nitrogen-vacancy–hydrogen complex near the interface of Al2SiO5-capped GaN(0001), 1.5 Å inside GaN from interface 1, Al2SiO5/GaN on the (0001) Ga face by HSE06 (remark: one site in one model; a metastable level; the passivant doesn't stay bonded at the defect; includes a wider rearrangement of the stack; its depth differs with its charge; this method missed its lab check) => transition level above valence band of GaN (+4/+3) 2.69 eV, transition level above valence band of GaN (+3/+2) 0.91 eV
H_i near the SiO2/GaN(1-100) interface, 1.3 Å into GaN from interface 2, bonded to 1 N in charge state +1 and to 3 Ga in charge state -1 by TASK (remark: one site in one model; its depth differs with its charge; the same calculation in HSE06 missed its lab check) => transition level above valence band of GaN (+1/-1) 2.54 eV
Ga DB (N_3 back-bonds) with added S, Si3N4 on polar GaN, near-interface, 0.6 Å inside GaN from interface 1, Si3N4/GaN on the (0001) Ga face by r2SCAN (remark: one site in one model; a metastable level in HSE06; a lower structure may be missing; the passivant also bonds to other atoms; the same calculation in HSE06 missed its lab check) => transition level above valence band of GaN (0/-1) 1.10 eV